PET-MAD-S 1.6 (machine-learned potential) predicts that Ag2ZnSnS4 (I-42m) has an orientation-averaged phonon thermal conductivity at 300 K of 1.155 W/m-K, a lattice thermal conductivity κ⊥ (normal to c) at 300 K of 1.331 W/m-K, a lattice thermal conductivity κL along c at 300 K of 0.802 W/m-K and an average lattice thermal conductivity of the isotopically pure crystal at 300 K of 1.163 W/m-K.
PET-OMat-S (machine-learned potential) gives MgZn2Te3 (C2221) an orientation-averaged phonon thermal conductivity at 300 K of 9.982 W/m-K and an average lattice thermal conductivity of the isotopically pure crystal at 300 K of 10.25 W/m-K.
PET-OMat-S (machine-learned potential) gives AlGa3Sb4 (P-43m) an orientation-averaged phonon thermal conductivity at 300 K of 26.68 W/m-K and an average lattice thermal conductivity of the isotopically pure crystal at 300 K of 27.19 W/m-K.
PET-OMat-S (machine-learned potential) predicts that Al2B3N5 (R3m) (at 20 GPa) has an orientation-averaged phonon thermal conductivity at 300 K of 139.7 W/m-K, a lattice thermal conductivity κ⊥ (normal to c) at 300 K of 170.5 W/m-K and an average lattice thermal conductivity of the isotopically pure crystal at 300 K of 149.3 W/m-K.
PET-OMat-S (machine-learned potential) predicts that zinc-blende MgSe (F-43m) has an orientation-averaged phonon thermal conductivity at 300 K of 20.66 W/m-K and an average lattice thermal conductivity of the isotopically pure crystal at 300 K of 22.19 W/m-K.
PET-MAD-S 1.6+D3(BJ) (machine-learned potential) predicts that ordered Ga0.5Al0.5N (P-4m2) (at 10 GPa) has an orientation-averaged phonon thermal conductivity at 300 K of 143.2 W/m-K, a lattice thermal conductivity κ⊥ (normal to c) at 300 K of 163.1 W/m-K, a lattice thermal conductivity κL along c at 300 K of 103.5 W/m-K and an average lattice thermal conductivity of the isotopically pure crystal at 300 K of 157.0 W/m-K.
PET-OMAD-S (machine-learned potential) gives ordered ZnSe0.5Te0.5 (R3m) an orientation-averaged phonon thermal conductivity at 300 K of 11.64 W/m-K, a lattice thermal conductivity κ⊥ (normal to c) at 300 K of 11.98 W/m-K, a lattice thermal conductivity κL along c at 300 K of 10.96 W/m-K and an average lattice thermal conductivity of the isotopically pure crystal at 300 K of 12.09 W/m-K.
PET-OMat-S (machine-learned potential) gives strontium metatantalate (P-31m) an orientation-averaged phonon thermal conductivity at 300 K of 4.097 W/m-K, a lattice thermal conductivity κ⊥ (normal to c) at 300 K of 4.869 W/m-K, a lattice thermal conductivity κL along c at 300 K of 2.554 W/m-K and an average lattice thermal conductivity of the isotopically pure crystal at 300 K of 4.101 W/m-K.